Calculated properties

1. AcRuO4Cl (C2/m, No. 12): DFT-r2SCAN hole mass along the b-axis 4.1 m_0, hole mass parallel to the c-axis 7.5 m_0